Computed values

The etch step (*N)3Si(OH) + H2O(g) → (*N)2Si(OH)2 + *NH (H2O breaking the Si-N back bond, with a neighbouring group of the surface as the proton's relay) on amorphous Si3N4 with 4.3 NH2 and 4.3 NH per nm² (at the Si that starts bonded to O at 1.65, N at 1.74, N at 1.75 and N at 1.77 Å, whose 1.75 Å bond breaks, 1.16 nm² cell) was studied in r²SCAN+rVV10 (remark: its edge-sharing tetrahedra may be unusually reactive; one patch of a glass that a learned potential made; one site of one small amorphous model; the surface is metastable, as it has a lower form), where its shift in the cell's outward dipole moment in the adsorbed-product state, referenced to the surface before the step equals -0.05 e Å.
The etch step (*Ge)2(*GeH)Si(OH) + HBr(g) → (*Ge)2(*GeH)SiBr + H2O(g) (HBr replacing OH) on slab of Si0.5Ge0.5(100) with OH and H bonded to the Si and Ge atoms of each dimer, respectively, on alternating sides of the row (central Si with r(Si–O) = 1.66 Å and r(Si–Ge) = 2.39, 2.39, 2.46 Å before reaction, scissile bond 1.66 Å, A_cell = 1.22 nm²) was studied in r²SCAN+rVV10 (remark: one random arrangement of the alloy), where its Δμz per cell (TS − initial surface, z pointing out of the surface) equals -0.18 e Å, its transition-state Hirshfeld charge of the reacting silicon atom equals 0.15 e, its transition-state Hirshfeld charge of the reacting oxygen atom equals -0.14 e, its transition-state Hirshfeld charge of the reacting bromine atom equals -0.21 e, its transition-state Hirshfeld charge of the reacting hydrogen atom equals 0.15 e and its Δμ per cell along the outward normal (final minus initial surface, any gaseous product removed) equals -0.12 e Å.
The etch step *Ga + *OH + HCl(g) → *Ga-Cl + H2O(g) (HCl turning OH into H2O) on GaN(10-10) with each topmost Ga capped by one OH and each topmost N by one H (computational cell spanning 0.99 nm² in the surface plane) was studied in r²SCAN+rVV10 (remark: the saddle covers only a later part of the step), where its Δμz per cell (TS − initial surface, z pointing out of the surface) equals 0.01 e Å.
Within r²SCAN+rVV10, the etch step (*Si)2(*SiH)SiBr + HBr(g) → (*Si)2SiBr2 + *SiH2 (HBr breaking the Si-Si dimer bond) on Si(100)-(2×1), with one H on each dimer atom (1.18 nm² cell) is found to have a Δμ per cell along the outward normal (final minus initial surface, any gaseous product removed) of 0.03 e Å.
The reaction NH2* + H2S → SH* + NH3 (surface group's replacement) on AlN(10-10), with one NH2 on each top Al and one H on each top N (0.93 nm² cell) was studied in r²SCAN+rVV10, where its reaction-induced change in the cell's outward surface dipole, with any gaseous byproduct removed, relative to the surface before the step equals -0.23 e Å.
Within r²SCAN+rVV10, the reaction O-H* + GaMe3 → O-GaMe2* + CH4 (first ligand exchange) on a-SiO2 surface with an areal OH density of 4.1 × 10¹⁴ cm⁻² (calculated in a cell of 1.45 square nanometers) (remark: one patch of a glass that a learned potential made) is found to have a reaction-induced change in the cell's outward surface dipole, with any gaseous byproduct removed, relative to the surface before the step of 0.16 e Å.
The etch step (*Ge)2(*GeCl)GeCl + H2O(g) → (*Ge)2GeCl(OH) + *GeHCl (H2O breaking the Ge-Ge dimer bond) on Ge(100)-2×1 with the dangling bond of every dimer atom saturated by one Cl (computational cell spanning 1.28 nm² in the surface plane) was studied in r²SCAN+rVV10, where its Δμz per cell (TS − initial surface, z pointing out of the surface) equals 0.19 e Å, its transition-state Hirshfeld charge of the reacting oxygen atom equals -0.19 e, its transition-state Hirshfeld charge of the reacting hydrogen atom equals 0.03 e and its shift in the cell's outward dipole moment in the adsorbed-product state, referenced to the surface before the step equals 0.17 e Å.
A neutral Bi atom on Si's site in H-saturated Si(001)-(2×1) surface (calculated in a cell of 2.36 square nanometers) was studied in r²SCAN+rVV10, where its change in the cell's outward dipole (with Bi in the top atomic layer, without that site's H, from the slab with Bi in the ninth atomic layer) equals 0.11 e Å.